{"formula": "Ag₂ZnSiO₄", "sg": "#14", "xc": "r²SCAN", "total magnetic moment per atom [μB/atom]": 0.00}
{"formula": "MnPdO₄", "sg": "#13", "xc": "r2SCAN+U", "total magnetic moment per atom [μB/atom]": 0.00}
{"formula": "BaPt", "sg": "#225", "xc": "HSE", "total magnetic moment per atom [μB/atom]": 0.00}
{"formula": "Rb₂PrSbSe₄", "sg": "#11", "xc": "r2SCAN+rVV10", "remark": "4f moments left out", "total magnetic moment per atom [μB/atom]": 0.00}
{"formula": "K8SnSb4", "sg": "Fd-3m", "xc": "r²SCAN", "total magnetic moment per atom [μB/atom]": 0.00}
{"formula": "Nb₂SnB", "sg": "#194", "xc": "GGA-PBEsol", "total magnetic moment per atom [μB/atom]": 0.00}
{"formula": "Zn2In3GaO8", "sg": "R-3m", "xc": "HSE", "total magnetic moment per atom [μB/atom]": 0.00}
{"formula": "MgAl₂Te₄", "sg": "#25", "xc": "r2SCAN+rVV10", "total magnetic moment per atom [μB/atom]": 0.00}
{"formula": "Sc3ZrRh4SbTe3", "sg": "P-42m", "xc": "r2SCAN+rVV10", "total magnetic moment per atom [μB/atom]": 0.00}
{"formula": "ordered Sn₀.₈Ge₀.₂Se", "sg": "#62", "xc": "r2SCAN+rVV10", "total magnetic moment per atom [μB/atom]": 0.00}
{"formula": "MgNi₂Pb", "sg": "#225", "xc": "r²SCAN", "total magnetic moment per atom [μB/atom]": 0.00}
{"formula": "La3Bi2Te3", "sg": "P63/mcm", "xc": "r2SCAN+rVV10", "total magnetic moment per atom [μB/atom]": 0.00}
{"formula": "IrTe", "sg": "#166", "xc": "r2SCAN+D4", "total magnetic moment per atom [μB/atom]": 0.00}
{"formula": "Zr₆S", "sg": "#22", "xc": "r²SCAN", "total magnetic moment per atom [μB/atom]": 0.00}
{"formula": "monazite-type neodymium arsenate", "xc": "r2SCAN+rVV10", "remark": "4f moments left out", "total magnetic moment per atom [μB/atom]": 0.00}
{"formula": "CaMgB₄", "sg": "#191", "xc": "r²SCAN", "total magnetic moment per atom [μB/atom]": 0.00}
{"formula": "PaOs₃B", "sg": "#187", "xc": "r2SCAN+rVV10", "total magnetic moment per atom [μB/atom]": 0.00}
{"formula": "CoSnTa₂O₈", "sg": "#65", "xc": "r2SCAN+U", "total magnetic moment per atom [μB/atom]": 0.00}
{"formula": "Cs2CdGeS4", "sg": "Pca21", "xc": "r2SCAN+rVV10", "total magnetic moment per atom [μB/atom]": 0.00}
{"formula": "GeTe₂O₈", "sg": "#12", "xc": "vdW-DF3-opt2", "total magnetic moment per atom [μB/atom]": 0.00}
{"formula": "MgAlB₆", "sg": "#64", "xc": "r²SCAN", "total magnetic moment per atom [μB/atom]": 0.00}
{"formula": "Mg3NiO4", "sg": "Pm-3m", "xc": "r2SCAN+U", "total magnetic moment per atom [μB/atom]": 0.00}
{"formula": "silver orthovanadate", "sg": "#218", "xc": "r2SCAN+U", "total magnetic moment per atom [μB/atom]": 0.00}
{"formula": "PtSn₃Se₂S₆", "sg": "#164", "xc": "HSE06+D3", "total magnetic moment per atom [μB/atom]": 0.00}